Q: What does ωB97X-D3(BJ) give for gaseous SnCl3(dmae)⁻ (doublet, anion of: trichloro(2-dimethylaminoethoxo)tin)?
A: The shortest distance from the central tin atom to a ligand chlorine atom is 2.420 Å, the longest Sn–Cl distance from the central atom to a ligand is 2.552 Å, the Sn-O internuclear distance is 2.000 Å, the Sn-N internuclear distance is 2.654 Å, the smallest Cl–Sn–Cl bond angle is 96 ° and the ∠(Cl–Sn–Cl)_max is 160 °.

Q: What does ωB97X-D3(BJ) give for gaseous SnCl2(SMe2)⁺ (doublet, cation of: dichloro(dimethyl sulfide)tin)?
A: The shortest distance from the central tin atom to a ligand chlorine atom is 2.284 Å, the longest Sn–Cl distance from the central atom to a ligand is 2.294 Å, the Sn-S internuclear distance is 2.542 Å, the chlorine–tin–chlorine angle is 111 °, the minimum Cl-Sn-S angle is 99 ° and the largest Cl–Sn–S bond angle is 100 °.

Task: estimate the ωB97X-D3(BJ) result for gaseous SnCl2(OH2)⁻ (doublet, in loosely held pieces, anion of: aquadichlorotin).
Answer: shortest d(Sn–Cl) 2.491 Å and Sn-O internuclear distance 4.408 Å

Task: estimate the ωB97X-D3(BJ) result for gaseous SnCl4(NHMe2)⁻ (doublet, anion of: tetrachloro(dimethylamine)tin).
Answer: shortest distance from the central tin atom to a ligand chlorine atom 2.395 Å, longest Sn–Cl distance from the central atom to a ligand 2.559 Å, Sn-N internuclear distance 2.509 Å, smallest Cl–Sn–Cl bond angle 96 °, ∠(Cl–Sn–Cl)_max 153 ° and minimum Cl-Sn-N angle 77 °

Task: estimate the ωB97X-D3(BJ) result for gaseous SnCl3(NMe2)⁻ (doublet, anion of: trichloro(dimethylamido)tin).
Answer: shortest distance from the central tin atom to a ligand chlorine atom 2.474 Å, longest Sn–Cl distance from the central atom to a ligand 2.501 Å, Sn-N internuclear distance 2.048 Å, smallest Cl–Sn–Cl bond angle 112 °, ∠(Cl–Sn–Cl)_max 131 ° and minimum Cl-Sn-N angle 96 °

Q: What does ωB97X-D3(BJ) give for gaseous SnCl3(OSiH3)⁺ (doublet, cation of: trichloro(siloxo)tin) (remark: the ion is at best metastable)?
A: The shortest distance from the central tin atom to a ligand chlorine atom is 2.239 Å, the longest Sn–Cl distance from the central atom to a ligand is 2.252 Å, the Sn-O internuclear distance is 2.076 Å, the smallest Cl–Sn–Cl bond angle is 116 °, the ∠(Cl–Sn–Cl)_max is 118 ° and the minimum Cl-Sn-O angle is 100 °.

Task: estimate the ωB97X-D3(BJ) result for gaseous SnCl3(OAc)⁻ (doublet, anion of: (acetato)trichlorotin).
Answer: shortest distance from the central tin atom to a ligand chlorine atom 2.399 Å, longest Sn–Cl distance from the central atom to a ligand 2.481 Å, shortest distance from the central tin atom to a ligand oxygen atom 2.091 Å, longest Sn–O distance from the central atom to a ligand 2.668 Å, smallest Cl–Sn–Cl bond angle 98 ° and ∠(Cl–Sn–Cl)_max 161 °

Task: estimate the PBE0-D3(BJ) result for gaseous SnCl2(OMe2).
Answer: r_min(Sn–Cl), centre to ligand 2.397 Å, max. Sn-Cl bond length (central atom to ligand) 2.411 Å, central-atom-to-ligand Sn-O distance 2.381 Å, IAO partial charge of the central Sn atom 0.75 e and QTAIM atomic charge q(Sn) at the central atom 1.25 e

Task: estimate the PBE0-D3(BJ) result for gaseous SnCl3(iPr-amd) (iPr-amd: N,N'-diisopropylacetamidinato).
Answer: r_min(Sn–Cl), centre to ligand 2.335 Å, max. Sn-Cl bond length (central atom to ligand) 2.357 Å, r_min(Sn–N), centre to ligand 2.122 Å, max. Sn-N bond length (central atom to ligand) 2.196 Å, IAO partial charge of the central Sn atom 1.35 e and QTAIM atomic charge q(Sn) at the central atom 2.16 e

Task: estimate the ωB97X-D3(BJ) result for gaseous SnCl2(NEtMe)⁺ (singlet, cation of: dichloro(ethylmethylamido)tin) (remark: the ion is at best metastable).
Answer: shortest distance from the central tin atom to a ligand chlorine atom 2.231 Å, longest Sn–Cl distance from the central atom to a ligand 2.240 Å, Sn-N internuclear distance 1.920 Å, chlorine–tin–chlorine angle 113 °, minimum Cl-Sn-N angle 115 ° and largest Cl–Sn–N bond angle 132 °

Task: estimate the ωB97X-D3(BJ) result for gaseous SnCl2(NH2)⁻ (singlet, anion of: amidodichlorotin).
Answer: shortest distance from the central tin atom to a ligand chlorine atom 2.491 Å, longest Sn–Cl distance from the central atom to a ligand 2.508 Å, Sn-N internuclear distance 2.091 Å, chlorine–tin–chlorine angle 99 °, minimum Cl-Sn-N angle 92 ° and largest Cl–Sn–N bond angle 94 °

Q: What does ωB97X-D3(BJ) give for gaseous SnCl3(O2CH) (name: trichloro(formato)tin)?
A: The shortest distance from the central tin atom to a ligand chlorine atom is 2.278 Å, the longest Sn–Cl distance from the central atom to a ligand is 2.293 Å, the shortest distance from the central tin atom to a ligand oxygen atom is 2.084 Å, the longest Sn–O distance from the central atom to a ligand is 2.321 Å, the smallest Cl–Sn–Cl bond angle is 104 ° and the ∠(Cl–Sn–Cl)_max is 117 °.

Q: What does ωB97X-D3(BJ) give for gaseous SnCl4(PMe3)⁻ (doublet, anion of: tetrachloro(trimethylphosphine)tin)?
A: The shortest distance from the central tin atom to a ligand chlorine atom is 2.506 Å, the longest Sn–Cl distance from the central atom to a ligand is 2.552 Å, the Sn-P internuclear distance is 2.571 Å, the smallest Cl–Sn–Cl bond angle is 89 °, the ∠(Cl–Sn–Cl)_max is 173 ° and the minimum Cl-Sn-P angle is 81 °.

Q: What does ωB97X-D3(BJ) give for gaseous SnCl2(OtBu) (name: (tert-butoxo)dichlorotin)?
A: The shortest distance from the central tin atom to a ligand chlorine atom is 2.320 Å, the longest Sn–Cl distance from the central atom to a ligand is 2.341 Å, the Sn-O internuclear distance is 1.949 Å, the chlorine–tin–chlorine angle is 107 °, the minimum Cl-Sn-O angle is 103 ° and the largest Cl–Sn–O bond angle is 110 °.